Calculated properties

compound	symmetry	system	theory	remark	result	observed
ordered Hf<sub>0.25</sub>Ti<sub>0.75</sub>O<sub>2</sub>	No. 65	neutral V<sub>O</sub> (site 1 of 3), supercell of 24 atoms	PBEsol	-	average outward relaxation of the first-neighbor shell around the defect 0.345 Å; displacement d<sub>max</sub> of the most displaced host atom 0.457 Å	-
PbSrF<sub>4</sub> (11-20) surface	No. 166	8.4-Å-thick slab	PET-MAD-S 1.6+D3(BJ) (machine-learned potential)	-	surface formation energy 0.6 J/m^2	-
Hg2SeS	P-4m2	-	AM05	-	mixing enthalpy with respect to F-43m HgSe and F-43m HgS 5.900 meV per atom	-
Ca3BAsO3	P63/mmc	neutral Ca vacancy (6-fold site), 48-atom cell, from the pure elements	r²SCAN+D3(BJ)	doubtful: it includes the strain energy of another functional's geometry	formation energy E<sub>f</sub> 6.3 eV	-
GaCu<sub>3</sub> (0001) surface	No. 194	6.4-Å-thick slab	revPBE+D3(BJ)	-	work function 4.6 eV	-
Mg2SiGeO6	Cm	-	PBE	-	harmonic average of the effective mass of holes over crystal directions 3.024 m0; mixing enthalpy with respect to C2/m MgGeO<sub>3</sub> and C2/m MgSiO<sub>3</sub> 13.46 meV per atom	-
ordered Hf<sub>0.5</sub>Zr<sub>0.25</sub>Ti<sub>0.25</sub>O<sub>2</sub>	No. 82	-	PET-OMat-S (machine-learned potential)	doubtful: the cell and its end members may not have kept one structure	mixing enthalpy with respect to I41/a HfZrO<sub>4</sub> and I41/a HfTiO<sub>4</sub> 1.198 meV per atom	-
InS	No. 194	free-standing 2D crystal, 1-layer slab	LDA	-	theoretical lowest direct bandgap 1.773 eV	bulk InS (β, orthorhombic): smallest direct gap 2.58 eV
ordered Sn<sub>0.125</sub>Ge<sub>0.625</sub>Si<sub>0.25</sub>	No. 156	neutral V<sub>Si</sub> (next to 1 Ge and 3 Sn), 32-atom supercell, elemental reference states	PBEsol	doubtful: it includes the strain energy of another functional's geometry	formation energy E<sub>f</sub> 1.3 eV	-
ordered In<sub>0.25</sub>Ga<sub>0.75</sub>S	No. 156	Si<sub>Ga</sub> (site 1 of 3), on 1 of 12 sublattice sites	PBE+D3(BJ)	-	substitution energy E<sub>sub</sub> 1.6 eV	-
θ-Al<sub>2</sub>O<sub>3</sub> (100) surface	-	5.8-Å-thick slab	PET-OMAD-S (machine-learned potential)	-	surface formation energy 0.7 J/m^2	Al2O3 (phase not stated): mean surface energy 0.905 J/m² (face)
Al<sub>3</sub>Ba<sub>3</sub>SiGe<sub>2</sub> (10-10) surface	No. 155	8.7-Å-thick slab	PET-OMat-S (machine-learned potential)	-	surface formation energy 0.7 J/m^2	-
rhombohedral CsGeCl<sub>3</sub>	-	-	PET-OMat-S (machine-learned potential)	-	average volume per atom 34 Å3/atom	-
FeNaAs	-	(100) slab, slab thickness of about 8 Å, surface indexed in the ordered cell	r2SCAN	doubtful	work function 3.3 eV	-
AlPt<sub>2</sub>Mg<sub>3</sub>	No. 227	Au<sub>Pt</sub>, on 1 of 8 sublattice sites	PBEsol	-	density of electronic states g(E) within roughly 0.4 eV on either side of the Fermi level 0.364 states/eV per atom	-
ordered Mg<sub>0.5</sub>Zn<sub>0.5</sub>O (100) surface	No. 31	9.8-Å-thick slab	rigid-ion Morse (force field)	-	surface formation energy 1.3 J/m^2	-
Ga<sub>5</sub>In<sub>2</sub>P<sub>7</sub>	No. 44	neutral V<sub>In</sub>, supercell of 28 atoms	PBEsol+D3(BJ)	-	maximum atom-resolved spin moment 0.197 μB	-
ordered Ta<sub>0.5</sub>Nb<sub>0.5</sub>WMo (010) surface	No. 38	9.0-Å-thick slab	PBEsol	-	surface formation energy 3.1 J/m^2	-
BiAu<sub>3</sub> (100) surface	No. 59	9.3-Å-thick slab	PBEsol	doubtful: it includes the strain energy of another functional's geometry	surface formation energy 0.9 J/m^2	-
D019 Co<sub>3</sub>W	No. 194	neutral V<sub>W</sub>, supercell of 24 atoms	r2SCAN	-	density of electronic states g(E) within roughly 0.4 eV on either side of the Fermi level 0.767 states/eV per atom; spin polarisation of the electronic states near the Fermi level -38.68 %; total spin moment per cell 13.03 μB; maximum atom-resolved spin moment 1.343 μB	-
Bi<sub>2</sub>Te<sub>2</sub>Se	No. 166	free-standing 2D crystal, number of layers: 2	LDA	-	valence band maximum below the vacuum level 5.1 eV	-
Ga5As4Sb	R3m	-	PBE	-	Voigt–Reuss–Hill shear modulus 32.73 GPa; modulus of elasticity (Hill average) 82.20 GPa; C<sub>11</sub> 102.3 GPa; C<sub>12</sub> 40.34 GPa; C<sub>13</sub> 25.23 GPa; C<sub>33</sub> 118.5 GPa	-
CuPt-ordered Ga2AsSb	R3m	S substituting for As, 1 in 7	PET-MAD-S 1.6 (machine-learned potential)	-	substitution energy E<sub>sub</sub> 0.2 eV	-
B1 PbSe (110) surface	-	4.4-Å-thick slab	LDA	-	theoretical lowest direct bandgap 1.633 eV	bulk PbSe (rocksalt, Fm-3m): smallest direct gap 0.29 eV (300 K)